Computed values

Compound & Symmetry & Case & Method & Remark & Formation energy from the elements [eV per atom] \\
\hline
InGa3Se4 & P3m1 & - & PBE+D3(BJ) & - & -0.53 \\
TaS$_4$ & P4/mcc & - & DFT-r2SCAN & - & -0.63 \\
Ag$_3$Pd$_3$Sn$_2$ & Pmm2 & - & SCAN & doubtful: it includes the strain energy of another functional's geometry & -0.21 \\
RuPdGeSi & P2$_1$ & - & PET-OMat-S (machine-learned potential) & - & -0.42 \\
Mn$_2$Ni$_4$ZnGe & C2/m & - & SCAN & doubtful: it includes the strain energy of another functional's geometry & -0.32 \\
MgBeZn$_2$S$_4$ & R3m & - & DFT-PBEsol & - & -0.98 \\
Al3BN4 & P3m1 & - & LAK & - & -1.29 \\
CdZn$_3$Se$_4$ & P-43m & - & TPSS & doubtful: it includes the strain energy of another functional's geometry & -0.64 \\
SnGeBi$_2$Te$_5$ & R3m & - & DFT (LDA) & - & -0.18 \\
HfZrSe$_4$ & R-3m & - & MACE-MPA-0 (machine-learned potential) & - & -1.09 \\
PdPt3S3Te & Pm & - & DFT-r2SCAN & - & -0.42 \\
ReCrO$_4$ & Immm & - & DFT-PBE & - & -1.72 \\
PbZrTe$_3$ & P6$_3$/mmc & - & DFT-PBE & - & -0.38 \\
CoRu2Ni & Cm & - & SevenNet-l3i5 (machine-learned potential) & - & 0.16 \\
KNbSe$_3$ & R3m & - & SCAN & doubtful: it includes the strain energy of another functional's geometry & -0.92 \\
Ca$_2$ZrGeO$_6$ & Amm2 & - & MACE-MPA-0 (machine-learned potential) & doubtful: it relaxed to a cell whose proportions differ from the given one's by over 8% & -2.81 \\
Ti$_2$NbN$_3$ & C2/m & ordered, space group C2/m, 44% unlike pairs & DFT-PBE & - & -1.47 \\
SnSi$_4$CGe$_4$ & R3m & - & MS2 & - & 0.34 \\
Sc2PI3 & P4/mmm & - & DFT-PBE & - & -0.92 \\
Mn$_6$Pt$_5$Co & Pmmm & - & PET-OMat-S (machine-learned potential) & - & -0.30 \\
Y2ZrNb & Pmm2 & - & DFT-PBEsol & - & 0.24 \\
La$_2$Y$_2$N$_3$F$_3$ & Pm & - & DFT-PBE & - & -2.47 \\
Co$_3$PtSi$_8$ & Cmmm & - & DFT-PBEsol & - & -0.57 \\
Mo$_2$SSe$_2$Te & P3m1 & - & DFT (LDA) & - & -0.69 \\
TmV$_6$GaGe$_5$ & P-6m2 & - & DFT-PBE & - & -0.41 \\
Sb$_3$Se$_2$S & P-3m1 & - & PET-MAD-S 1.6 (machine-learned potential) & - & 0.06 \\
L10 FeNi & - & - & DFT-PBEsol & - & -0.06 \\
ZrH$_4$ & Cmcm & - & r²SCAN+rVV10 & doubtful: it includes the strain energy of another functional's geometry & -0.22 \\
HfTaMoC$_3$ & C2/m & - & DFT-r2SCAN & doubtful: it includes the strain energy of another functional's geometry & -0.63 \\
GeSb2Se2Te2 & Imm2 & - & DFT-PBEsol & - & -0.08 \\
HfTa$_2$C$_3$ & P2/m & - & DFT-PBE & doubtful: it includes the strain energy of another functional's geometry & -0.78 \\
In$_4$Al$_2$As$_5$Sb & Cm & - & DFT-PBEsol & - & -0.21 \\